{"compound": "amorphous phase of In-Ga-Zn-O with 2:1:2 cation stoichiometry", "system": "In atom (with a share of the trapped electrons; neighbours O at 2.10, 2.14, 2.15 and 2.24 Å; nearest metal Zn at 2.85 Å; 4.5 Å from the defect) at interstitial H (charge -1; as a hydroxyl; nearest metals In at 2.6 Å, Zn at 2.6 Å, Zn at 2.6 Å, In at 2.7 Å and In at 2.8 Å)", "method": "r2SCAN", "remark": "a learned potential made the glass; it may ionize in a larger cell; metals trap two of the electrons, and in HSE06 such forms are almost never as stable as charge +1", "gain of s electrons in the atom's sphere (relative to the same atom without the defect)": 0.10}
{"compound": "Ga-Zn-O in the amorphous phase (Ga:Zn at. ratio 2:1)", "system": "Ga atom (with a share of the trapped electrons; neighbours O at 1.86, 1.88 and 2.03 Å; nearest metal Ga at 2.39 Å; 1.89 Å from the defect) at an O vacancy (charge 0; the missing O was bonded to 3 Ga; nearest metals Ga at 1.4 Å, Ga at 1.9 Å, Ga at 2.7 Å, Zn at 3.2 Å and Ga at 3.5 Å)", "method": "r2SCAN", "remark": "a learned potential made the glass", "gain of s electrons in the atom's sphere (relative to the same atom without the defect)": 0.12}
{"compound": "amorphous phase of In-Ga-Zn-O with 5:1:6 cation stoichiometry", "system": "Zn atom (with a share of the trapped electrons; neighbours O at 1.99, 2.06 and 2.17 Å; nearest metal Zn at 2.43 Å; 1.6 Å from the defect) at an O vacancy with one H 2.4 Å away (charge -1; as H on metal; the missing O was bonded to 1 In and 2 Zn; the metals nearest to the vacant site are Zn at 1.5 Å, Zn at 1.6 Å, In at 2.4 Å, Zn at 2.8 Å and Zn at 2.9 Å)", "method": "r2SCAN", "remark": "a learned potential made the glass; it may ionize in a larger cell; metals trap two of the electrons, and in HSE06 such forms are almost never as stable as charge +1", "gain of s electrons in the atom's sphere (relative to the same atom without the defect)": 0.08}
{"compound": "amorphous phase of In-Ga-Zn-O with 10:1:1 cation stoichiometry", "system": "Ga atom (with a share of the trapped electrons; neighbours O at 1.89, 1.89 and 1.94 Å; nearest metal In at 2.81 Å; 1.58 Å from the defect) at an O vacancy with one H 2.5 Å away (charge -1; as H on metal; the missing O was bonded to 3 In and 1 Ga; the metals nearest to the vacant site are Ga at 1.6 Å, In at 2.1 Å, In at 2.2 Å, In at 2.4 Å and In at 3.6 Å)", "method": "r2SCAN", "remark": "a learned potential made the glass; the structure isn't a minimum in HSE06; metals trap two of the electrons, and in HSE06 such forms are almost never as stable as charge +1", "gain of s electrons in the atom's sphere (relative to the same atom without the defect)": 0.12}
{"compound": "amorphous phase of In-Ga-Zn-O with 1:3:2 cation stoichiometry", "system": "Ga atom (with a share of the trapped electrons; neighbours O at 1.86, 1.87 and 1.92 Å; nearest metal Zn at 2.62 Å; 1.54 Å from the defect) at an O vacancy (charge 0; the missing O was bonded to 2 Ga and 1 Zn; nearest metals Ga at 1.5 Å, Ga at 1.5 Å, Zn at 2.0 Å, Ga at 2.9 Å and Zn at 3.5 Å)", "method": "r2SCAN", "remark": "a learned potential made the glass", "gain of s electrons in the atom's sphere (relative to the same atom without the defect)": 0.06}
{"compound": "In-Zn-O in the amorphous phase (In:Zn at. ratio 1:3)", "system": "Zn atom (with a share of the trapped electrons; neighbours O at 1.94 and 2.10 Å; H at 1.89 Å; nearest metal Zn at 2.47 Å; 1.53 Å from the defect) at an O vacancy holding one H (charge -1; as H on metal; the missing O was bonded to 1 In and 3 Zn; nearest metals Zn at 1.5 Å, Zn at 1.9 Å, In at 2.2 Å, Zn at 2.7 Å and Zn at 2.9 Å)", "method": "r2SCAN", "remark": "a learned potential made the glass; it may ionize in a larger cell; metals trap two of the electrons, and in HSE06 such forms are almost never as stable as charge +1", "gain of s electrons in the atom's sphere (relative to the same atom without the defect)": 0.07}
{"compound": "In-Ga-O in the amorphous phase (In:Ga at. ratio 2:1)", "system": "Ga atom (with a share of the trapped electrons; neighbours O at 1.85, 1.87 and 1.89 Å; nearest metal In at 2.79 Å; 1.69 Å from the defect) at an O vacancy (charge 0; the missing O was bonded to 2 In and 1 Ga; nearest metals In at 1.6 Å, Ga at 1.7 Å, In at 2.6 Å, In at 3.3 Å and In at 3.6 Å)", "method": "r2SCAN", "remark": "a learned potential made the glass", "gain of s electrons in the atom's sphere (relative to the same atom without the defect)": 0.07}
{"compound": "Ga2O3 in the amorphous phase", "system": "Ga atom (with a share of the trapped electrons; neighbours O at 1.89, 1.91 and 2.00 Å; nearest metal Ga at 2.54 Å; 1.4 Å from the defect) at an O vacancy (charge 0; the missing O was bonded to 3 Ga; nearest metals Ga at 1.4 Å, Ga at 1.7 Å, Ga at 2.3 Å, Ga at 3.0 Å and Ga at 3.6 Å)", "method": "r2SCAN", "remark": "a learned potential made the glass", "gain of s electrons in the atom's sphere (relative to the same atom without the defect)": 0.11}
{"compound": "amorphous phase of In-Ga-Zn-O with 3:1:1 cation stoichiometry", "system": "In atom (with a share of the trapped electrons; neighbours O at 2.15, 2.17 and 2.26 Å; nearest metal Zn at 2.52 Å; 2.68 Å from the defect) at interstitial H (charge -1; as a hydroxyl; nearest metals In at 2.4 Å, In at 2.7 Å, In at 2.7 Å, In at 3.0 Å and Ga at 3.2 Å)", "method": "r2SCAN", "remark": "a learned potential made the glass; the structure isn't a minimum in HSE06; it may ionize in a larger cell; metals trap two of the electrons, and in HSE06 such forms are almost never as stable as charge +1", "gain of s electrons in the atom's sphere (relative to the same atom without the defect)": 0.21}
{"compound": "amorphous In-Ga-Zn oxide (In:Ga:Zn = 2:3:1)", "system": "Ga atom (with a share of the trapped electrons; neighbours O at 1.86, 1.87 and 1.93 Å; nearest metal Ga at 2.47 Å; 1.64 Å from the defect) at an O vacancy holding one H (charge -1; as H on metal; the missing O was bonded to 1 In, 2 Ga and 1 Zn; nearest metals Ga at 1.6 Å, Ga at 1.8 Å, Zn at 2.5 Å, In at 2.8 Å and Ga at 3.3 Å)", "method": "r2SCAN", "remark": "a learned potential made the glass; metals trap two of the electrons, and in HSE06 such forms are almost never as stable as charge +1", "gain of s electrons in the atom's sphere (relative to the same atom without the defect)": 0.06}